Calculated properties

When ordered Ta0.25Nb0.75C (No. 47) (under uniaxial strain of -1.5% in the [001] direction) is calculated with PBEsol, the density of electronic states g(E) within roughly 0.2 eV on either side of the Fermi level is 0.343 states/eV per atom and the uniaxial stress (tension positive) is -7.175 GPa.
When ordered NbW0.5Mo1.5 (No. 35) (-3% (001) biaxial strain) is calculated with PBE, the density of electronic states g(E) within roughly 0.2 eV on either side of the Fermi level is 0.531 states/eV per atom, the E(ε) − E(0) is 37.30 meV per atom and the average in-plane stress (σxx + σyy)/2 (tensile > 0) is -12.66 GPa.
When RuCuAl4 (Cmmm) (-1% biaxial strain in the (100) plane) is calculated with LAK, the density of electronic states g(E) within roughly 0.2 eV on either side of the Fermi level is 0.289 states/eV per atom.
We ran r2SCAN on GaSc2PAs2 (No. 187) and found that its density of electronic states g(E) within roughly 0.2 eV on either side of the Fermi level is 0.292 states/eV per atom.
When Co3NiCu (R3m) (+0.8% uniaxial strain along [0001]) is calculated with PBE, the density of electronic states g(E) within roughly 0.2 eV on either side of the Fermi level is 0.898 states/eV per atom, the electron spin polarization in an energy window around EF is -64.74 % and the maximum spin magnetic moment on a single atom is 1.623 μ_B.
When Cd3SnTe4 (Pm-3m) is calculated with WC, the density of electronic states g(E) within roughly 0.2 eV on either side of the Fermi level is 0.210 states/eV per atom.
We ran LDA on Mo3Co (Pm-3n) and found that its density of electronic states g(E) within roughly 0.2 eV on either side of the Fermi level is 1.341 states/eV per atom, its electron spin polarization in an energy window around EF is -16.45 % and its maximum spin magnetic moment on a single atom is 0.572 μ_B.
When Hf4CrN5 (I4/m) is calculated with RPBE, the density of electronic states g(E) within roughly 0.2 eV on either side of the Fermi level is 0.390 states/eV per atom, the electron spin polarization in an energy window around EF is 14.37 % and the maximum spin magnetic moment on a single atom is 2.106 μ_B.
When BiFeCaPbO6 (No. 216) (at the lattice parameters of PbCaFeNbO6) is calculated with AM05+U, the density of electronic states g(E) within roughly 0.2 eV on either side of the Fermi level is 0.163 states/eV per atom, the electron spin polarization in an energy window around EF is 7.69 % and the maximum spin magnetic moment on a single atom is 3.760 μ_B.
We ran LDA on MoTaS4 (No. 187) (-2.4% (0001) biaxial strain) and found that its density of electronic states g(E) within roughly 0.2 eV on either side of the Fermi level is 0.391 states/eV per atom.
We ran PBEsol on NbTiO4 (I-4m2) and found that its density of electronic states g(E) within roughly 0.2 eV on either side of the Fermi level is 0.586 states/eV per atom, its electron spin polarization in an energy window around EF is 54.13 % and its maximum spin magnetic moment on a single atom is 0.385 μ_B.
When ZnPdTi2 (No. 123) (-3% biaxial strain parallel to (001), zero out-of-plane strain) is calculated with PBEsol, the density of electronic states g(E) within roughly 0.2 eV on either side of the Fermi level is 0.961 states/eV per atom, the average Fermi velocity is 2.784 10⁵ m/s, the E(ε) − E(0) is 28.31 meV per atom and the average in-plane stress (σxx + σyy)/2 (tensile > 0) is -10.81 GPa.
We ran LDA on GaNiMn2N (No. 123) and found that its density of electronic states g(E) within roughly 0.2 eV on either side of the Fermi level is 0.587 states/eV per atom, its electron spin polarization in an energy window around EF is -6.42 % and its maximum spin magnetic moment on a single atom is 1.263 μ_B.
When ordered Zr0.5Hf0.5N (No. 123) (at the lattice parameters of ZrTiN2) is calculated with PBE, the density of electronic states g(E) within roughly 0.2 eV on either side of the Fermi level is 0.291 states/eV per atom, the average Fermi velocity is 10.51 10⁵ m/s, the isotropic shear modulus μ (Hill approximation) is 187.0 GPa, the Young's modulus (Voigt–Reuss–Hill average) is 477.7 GPa, the c11 is 589.9 GPa and the c12 is 317.8 GPa.
When cadmium tin phosphide (CdSnP2) (No. 156) (uniaxial [11-20] strain of +1.5%, laterally clamped) is calculated with PBEsol, the density of electronic states g(E) within roughly 0.2 eV on either side of the Fermi level is 0.163 states/eV per atom, the average Fermi velocity is 2.867 10⁵ m/s, the E(ε) − E(0) is 1.372 meV per atom and the uniaxial stress (tension positive) is 1.328 GPa.
When VHf3B4 (No. 6) is calculated with PBEsol, the density of electronic states g(E) within roughly 0.2 eV on either side of the Fermi level is 0.472 states/eV per atom.